Simulation summary

RPBE-D3//r²SCAN+rVV10 predicts that SiH2Cl2 on the unhydroxylated, clean rutile TiO2(110) slab (coverage 0.87 per nm², reacted: split into SiHCl2 (on O and Ti) and H (on O), 1 Si-H bond opened) (remark: not checked against measurements; electrons probably enter the slab's conduction band, so it's sensitive to the cell and method; depends on the slab's thickness; other products may be lower) has a reactive adsorption energy from the gas (negative if exothermic) of -1.28 eV.
RPBE-D3//r²SCAN+rVV10 predicts that atomic N adsorbed on fluorinated rutile SnO2(110), with 4.7 terminal F and 4.7 bridging F per nm² (coverage 0.78 per nm², reacted: NF (with F from the surface, on Sn)) (remark: not checked against measurements; depends on the slab's thickness; other products may be lower) has a reactive adsorption energy from the gas (negative if exothermic) of -0.91 eV.
r²SCAN+rVV10 predicts that PCl3 on OH/H-terminated Si(100)-(2×1), one of each per dimer, with the OH groups all on one side of the dimer row (coverage 0.85 per nm², reacted: split into PCl2 (on Si) and Cl (on Si), 1 P-Cl bond opened) (remark: not checked against measurements; other products may be lower) has a reactive adsorption energy from the gas (negative if exothermic) of -1.16 eV.
rev-vdW-DF2 gives RuCpEt(CO)2 adsorbed on bare θ-TaN(0001), ending in Ta (coverage 1.12 per nm², reacted: split into RuC7H5O2 (on Ta) and C2H5 (on Ta), 1 Ru-C bond opened) (remark: the same calculation in r2SCAN+rVV10 missed its lab check; the surface is metastable, as it has a lower form; other products may be lower) a reactive adsorption energy from the gas (negative if exothermic) of -7.56 eV.
ωB97M-V//r²SCAN+rVV10 predicts that F2(ads) on a-HfO2, OH site density 6.7 /nm² (coverage 0.84 per nm², reacted: split into 2 × F (on Hf), 1 F-F bond opened) (remark: not checked against measurements; one small patch, and a learned potential made the glass) has a reactive adsorption energy from the gas (negative if exothermic) of -3.90 eV.
rev-vdW-DF2 gives iPrOH adsorbed on bare Ti(0001) (coverage 0.84 per nm², reacted: split into C3H7O (on Ti) and H (on Ti), 1 O-H bond opened) (remark: the same calculation in r2SCAN+rVV10 missed its lab check; the program warned about an electronic state; other products may be lower) a reactive adsorption energy from the gas (negative if exothermic) of -3.82 eV.
ωB97M-V//r²SCAN+rVV10 gives Sn(NMe2)4 adsorbed on bare Ge(100), with buckled dimers (p(2×2)) (coverage 0.78 per nm², reacted: split into SnC6H18N3 (on Ge) and C2H6N (on Ge), 1 Sn-N bond opened) (remark: the same calculation in r2SCAN+rVV10 missed its lab check; other products may be lower) a reactive adsorption energy from the gas (negative if exothermic) of -4.68 eV.
rev-vdW-DF2//r²SCAN+rVV10 gives NO on α-cristobalite SiO2(101) with 2.4 trimethylsiloxy and 2.4 OH groups per nm² (coverage 0.61 per nm², reacted: CH3NO (with CH3 from the surface, on Si)) (remark: not checked against measurements; one of several forms of this termination; other products may be lower) a reactive adsorption energy from the gas (negative if exothermic) of -1.10 eV.
rev-vdW-DF2//r²SCAN+rVV10 gives H2Se/α-Al2O3(0001) (clean surface) (coverage 0.73 per nm², reacted: split into SeH (on Al) and H (on O), 1 Se-H bond opened) (remark: not checked against measurements; other products may be lower) a reactive adsorption energy from the gas (negative if exothermic) of -1.54 eV.
ωB97M-V//r²SCAN+rVV10 predicts that SiMe3Cl adsorbed on hydroxylated wurtzite ZnO(0001), with 5.6 bridging OH per nm² (coverage 0.92 per nm², reacted: split into SiC3H9 (on O) and Cl (on Zn), 1 Si-Cl bond opened) (remark: not checked against measurements; the slab has an unscreened polarization field; other products may be lower) has a reactive adsorption energy from the gas (negative if exothermic) of -2.81 eV.
rev-vdW-DF2 predicts that H2S adsorbed on W(110), with half a layer of O in threefold hollows (2×1) (coverage 0.88 per nm², reacted: split into SH (on W) and H (on W), 1 S-H bond opened) (remark: not checked against measurements; other products may be lower) has a reactive adsorption energy from the gas (negative if exothermic) of -1.90 eV.
r²SCAN+rVV10 gives F2 on an initially clean (111) surface of Cu2O (coverage 0.81 per nm², reacted: split into 2 × F (on Cu), 1 F-F bond opened) (remark: not checked against measurements; the gap nearly closes, so it's sensitive to the cell and method; distant slab atoms move, so it may depend on the cell's size; the surface is metastable, as it has a lower form) a reactive adsorption energy from the gas (negative if exothermic) of -6.47 eV.
r²SCAN+rVV10 gives CF adsorbed on Si0.5Ge0.5(100)-(2×1), with one H on each dimer atom (coverage 0.82 per nm², reacted: CHF (with H from the surface, on Ge and Si)) (remark: not checked against measurements; one random arrangement of the alloy) a reactive adsorption energy from the gas (negative if exothermic) of -3.89 eV.
rev-vdW-DF2 gives AsH3 on θ = 0.25 ML O (hcp hollows, 2×2) on Ru(0001) (coverage 0.99 per nm², reacted: split into As (on Ru) and 3 × H (on Ru), 3 As-H bonds opened) (remark: not checked against measurements; other products may be lower) a reactive adsorption energy from the gas (negative if exothermic) of -2.96 eV.
rev-vdW-DF2 gives NF3 adsorbed on TiN(111), with a full layer of O in the places of the next N (coverage 1.08 per nm², reacted: split into NF2 (on Ti) and F (on Ti), 1 F-N bond opened) (remark: not checked against measurements; an idealized termination; other products may be lower) a reactive adsorption energy from the gas (negative if exothermic) of -2.69 eV.
rev-vdW-DF2//r²SCAN+rVV10 predicts that HBr adsorbed on amorphous Si3N4 with 4.3 NH2 and 4.3 NH per nm² (coverage 0.86 per nm², reacted: split into Br (unbound) and H (on N), 1 Br-H bond opened) (remark: not checked against measurements; one small patch, and a learned potential made the glass; the surface is metastable, as it has a lower form; other products may be lower) has a reactive adsorption energy from the gas (negative if exothermic) of -1.45 eV.
r²SCAN+rVV10 predicts that SiMe2(NMe2)2 adsorbed on bare AlN(10-10) (coverage 1.08 per nm², reacted: split into SiC4H12N (on Al and N) and C2H6N (on Al), 1 Si-N bond opened) (remark: not checked against measurements; other products may be lower) has a reactive adsorption energy from the gas (negative if exothermic) of -4.04 eV.
RPBE-D3//r²SCAN+rVV10 predicts that HBr adsorbed on fluorinated β-Ga2O3(010), with 2.9 terminal F and 8.7 bridging F per nm² (coverage 0.73 per nm², reacted: split into Br (on Ga) and H (on F), 1 Br-H bond opened) (remark: not checked against measurements; the surface is metastable, as it has a lower form; other products may be lower) has a reactive adsorption energy from the gas (negative if exothermic) of -0.75 eV.
rev-vdW-DF2//r²SCAN+rVV10 gives SiHMe3 adsorbed on bare amorphous InGaZnO4 (coverage 0.86 per nm², reacted: split into SiC3H9 (on O) and H (on O), 1 Si-H bond opened) (remark: not checked against measurements; electrons probably enter the slab's conduction band, so it's sensitive to the cell and method; one small patch, and a learned potential made the glass; other products may be lower) a reactive adsorption energy from the gas (negative if exothermic) of -2.00 eV.
rev-vdW-DF2//r²SCAN+rVV10 predicts that SiMe3(NMe2) adsorbed on bare GaN(10-10) (coverage 1.01 per nm², reacted: split into SiC4H12N (on Ga and N) and CH3 (on Ga), 1 Si-C bond opened) (remark: not checked against measurements; other products may be lower) has a reactive adsorption energy from the gas (negative if exothermic) of -3.21 eV.
rev-vdW-DF2//r²SCAN+rVV10 gives HF on an initially clean (100) surface of NiO (coverage 0.73 per nm², reacted: split into F (on Ni) and H (on O), 1 F-H bond opened) (remark: not checked against measurements; no Hubbard U; other products may be lower) a reactive adsorption energy from the gas (negative if exothermic) of -0.53 eV.
HSE06-D3//r²SCAN+rVV10 gives HfCp2Cl2 adsorbed on hydroxylated monoclinic ZrO2(-111), with 4.5 bridging OH per nm² (coverage 0.75 per nm², reacted: split into HfC10H10Cl (on O) and Cl (on Zr), 1 Hf-Cl bond opened) (remark: not checked against measurements; other products may be lower) a reactive adsorption energy from the gas (negative if exothermic) of -2.23 eV.
r²SCAN+rVV10 predicts that XeF2 on an initially clean (110) surface of RuAl (coverage 1.00 per nm², reacted: split into Xe (on Ru), F (on Al) and F (on Al and Ru), 2 Xe-F bonds opened) (remark: this method missed its lab check) has a reactive adsorption energy from the gas (negative if exothermic) of -6.48 eV.
HSE06-D3//r²SCAN+rVV10 predicts that N2O on an initially clean (110) surface of InP (coverage 0.68 per nm², reacted: split into N2 (unbound) and O (on P), 1 N-O bond opened) (remark: the same calculation in r2SCAN+rVV10 missed its lab check; other products may be lower) has a reactive adsorption energy from the gas (negative if exothermic) of -2.39 eV.
r²SCAN+rVV10 gives trisilylamine adsorbed on bare NiAl(110) (coverage 1.08 per nm², reacted: split into Si3NH7 (on Al and Ni) and 2 × H (on Ni), 2 Si-H bonds opened) (remark: this method missed its lab check; other products may be lower) a reactive adsorption energy from the gas (negative if exothermic) of -2.62 eV.
r²SCAN+rVV10 predicts that the AlCl3/C54-TiSi2(001) adsorption system with a bare substrate (coverage 0.64 per nm², reacted: 3 of its Cl on 1 Ti, its Al on 2 Si and 2 Ti, inserted into a surface bond, and in the surface 2 Si-Si and 2 Si-Ti bonds opened and 1 Si-Ti and 1 Si-Si bonds formed) (remark: not checked against measurements; the thin slab distorts; counts from the monomer, though the vapour can be largely dimers; the surface is metastable, as it has a lower form; other products may be lower) has a reactive adsorption energy from the gas (negative if exothermic) of -3.14 eV.
r²SCAN+rVV10 predicts that B2H6 adsorbed on bare bixbyite-structured Y2O3(111) (coverage 0.52 per nm², reacted: split into BH4 (on Y) and BH2 (on O), 2 B-H bonds opened) (remark: not checked against measurements; other products may be lower) has a reactive adsorption energy from the gas (negative if exothermic) of -2.82 eV.
vdW-DF2 predicts that SiH3(NMe2) adsorbed on bare Mo(110) (coverage 0.89 per nm², reacted: split into SiC2H6N (on Mo) and 3 × H (on Mo), 3 Si-H bonds opened) (remark: the same calculation in r2SCAN+rVV10 missed its lab check; other products may be lower) has a reactive adsorption energy from the gas (negative if exothermic) of -2.75 eV.
r²SCAN+rVV10 gives HCl adsorbate on the clean (110) surface of niobium (coverage 0.81 per nm², reacted: split into Cl (on Nb) and H (on Nb), 1 Cl-H bond opened) (remark: this method missed its lab check; other products may be lower) a reactive adsorption energy from the gas (negative if exothermic) of -3.89 eV.